ordered LaMg₂.₅Zn₁.₅ (space group C2, monoclinic), cell parameters taken from La₂Zn₃Ag₅ | GGA-PBEsol | DOS within ~0.2 eV of EF 0.681 states/eV per atom
Cu₅AgW₂Ti₂ (space group P4mm, tetragonal) | BLYP | DOS within ~0.2 eV of EF 0.649 states/eV per atom | largest local spin magnetic moment μ_spin 0.003 Bohr magnetons
Hf3Ti3CoSeS (space group P-6) | r²SCAN+SOC | DOS within ~0.2 eV of EF 0.552 states/eV per atom
CuPtRh₆ (space group C2/m, monoclinic) | r²SCAN+rVV10 | DOS within ~0.2 eV of EF 1.192 states/eV per atom